crystal & case & method & remark & result \\
\hline
gaseous SFCl & name: chlorofluorosulfur & ωB97M-V//ωB97X-D3(BJ) & - & weight of S-centered 3p orbitals in the relaxed anion's excess-electron orbital 79 %; weight of Cl-centered 3p orbitals in the relaxed anion's excess-electron orbital 12 %; weight of F-centered 2p orbitals in the relaxed anion's excess-electron orbital 8 %; r$_{rms}$ of the extra electron's orbital in the relaxed anion 1.6 angstrom \\
gaseous Sn(SH)4 & name: tetrakis(sulfanyl)tin & ωB97M-V//ωB97X-D3(BJ) & - & weight of S-centered 3p orbitals in the relaxed anion's excess-electron orbital 51 %; weight of Sn-centered 5s orbitals in the relaxed anion's excess-electron orbital 26 %; weight of Sn-centered 5p orbitals in the relaxed anion's excess-electron orbital 18 %; r$_{rms}$ of the extra electron's orbital in the relaxed anion 2.5 angstrom \\
gaseous S(OH)2 & name: dihydroxosulfur & ωB97M-V//ωB97X-D3(BJ) & the ion is at best metastable & weight of S-centered 3p orbitals in the relaxed anion's excess-electron orbital 61 %; weight of O-centered 2p orbitals in the relaxed anion's excess-electron orbital 34 %; r$_{rms}$ of the extra electron's orbital in the relaxed anion 1.6 angstrom \\
gaseous WS3 & name: tungsten trisulfide & ωB97M-V//ωB97X-D3(BJ) & - & weight of S-centered 3p orbitals in the relaxed anion's excess-electron orbital 100 %; r$_{rms}$ of the extra electron's orbital in the relaxed anion 2.5 angstrom \\
gaseous SI & name: sulfur monoiodide & ωB97M-V//ωB97X-D3(BJ) & - & weight of S-centered 3p orbitals in the relaxed anion's excess-electron orbital 82 %; weight of I-centered 5p orbitals in the relaxed anion's excess-electron orbital 17 %; r$_{rms}$ of the extra electron's orbital in the relaxed anion 1.7 angstrom \\